* NiAsO₄ [I4₁md, no. 109]: PBEsol lowest zone-center optical phonon frequency (negative if imaginary) 87.75 cm^-1
* Zn₂ScLa [P4/mmm, no. 123]: PET-OMAD-S (machine-learned potential) lowest zone-center optical phonon frequency (negative if imaginary) 86.83 cm^-1
* Zn₄CdS₂Te₃ [R3m, no. 160]: PBEsol lowest zone-center optical phonon frequency (negative if imaginary) 27.76 cm^-1
* NiRh₂Cs₂S₄ [Fmmm, no. 69]: MACE-MPA-0 (machine-learned potential) (remark: doubtful: it relaxed to a cell whose proportions differ from the given one's by over 8%) lowest zone-center optical phonon frequency (negative if imaginary) 51.18 cm^-1
* YNb2O6 [C2/m]: SevenNet-0 (machine-learned potential) lowest zone-center optical phonon frequency (negative if imaginary) 58.39 cm^-1
* ZnAg₂La₃ [P4/mmm, no. 123]: PBEsol lowest zone-center optical phonon frequency (negative if imaginary) 52.00 cm^-1
* WV₉ [P2₁/m, no. 11]: PBEsol lowest zone-center optical phonon frequency (negative if imaginary) 88.01 cm^-1
* In₆P₅As [C2, no. 5]: PBEsol lowest zone-center optical phonon frequency (negative if imaginary) 58.59 cm^-1
* NbSc₂Si₂ [P4/mbm, no. 127]: PBEsol lowest zone-center optical phonon frequency (negative if imaginary) 135.1 cm^-1
* CoMgK₂H₆ [P3̄m1, no. 164]: PBEsol lowest zone-center optical phonon frequency (negative if imaginary) 97.31 cm^-1
* IrCs₂Cl₄Br₂ [I4/mmm, no. 139]: PBEsol lowest zone-center optical phonon frequency (negative if imaginary) 43.44 cm^-1
* RuLaSbO₆ [P312, no. 149]: MACE-MPA-0 (machine-learned potential) lowest zone-center optical phonon frequency (negative if imaginary) 102.7 cm^-1
* Bi₂ScCa [R3̄m, no. 166]: PBEsol lowest zone-center optical phonon frequency (negative if imaginary) 74.81 cm^-1
* Nb₂TiHfGe₂ [I4mm, no. 107]: PET-OMat-S (machine-learned potential) lowest zone-center optical phonon frequency (negative if imaginary) 89.92 cm^-1
* IrMn₂Si [F4̄3m, no. 216]: SevenNet-l3i5 (machine-learned potential) lowest zone-center optical phonon frequency (negative if imaginary) 103.9 cm^-1
* Ni₂BaSi [R3̄m, no. 166]: MACE-MPA-0 (machine-learned potential) lowest zone-center optical phonon frequency (negative if imaginary) 52.21 cm^-1